Simulation summary

* Al2GaP2As (P3m1), (11-20) surface, 7.8 Å film: PBEsol+D3(BJ) ionization energy 5.41 eV
* magnesium acetylide (I4/mmm), (001) surface, 16.9 Å film: PBEsol (remark: doubtful: the cells may differ in a second way, such as a distortion that only some of them made, so their differences needn't come from the stated change) ionization energy 6.57 eV
* ferroelectric LiTaO3 (R3c), (11-20) surface, 7.7 Å film: PBE0@PBE ionization energy 8.58 eV
* magnesium germanium nitride (P3m1), (11-20) surface, 6.4 Å film: PBEsol ionization energy 5.08 eV
* GaAl4P3As2 (R3m), (11-20) surface, 7.9 Å film: PBEsol ionization energy 5.48 eV
* stishovite (silica), (001) surface, 8.1 Å film: HSE06@PBE ionization energy 8.20 eV; vs expt.: SiO2 (amorphous): ionisation energy = 9.4 eV
* InGa2SbAs2 (P3m1), (11-20) surface, 10.7 Å film: PBE ionization energy 4.77 eV
* SiGe3 (Imm2), (010) surface, 6.5 Å film, hydrogen-capped: optB86b-vdW ionization energy 4.67 eV
* SnGe3C4, nanosheet: HSE06 ionization energy 5.17 eV
* gallium bismuthide, (110)-oriented film, about 9 Å thick, with As for the outermost Bi: PBEsol ionization energy 4.54 eV
* Sr3P4 (Fdd2), (010) surface, 12.9 Å film: LAK ionization energy 3.44 eV
* Pb2SSe (R-3m), (11-20) surface, 8.6 Å film: HSE06@PBE ionization energy 5.15 eV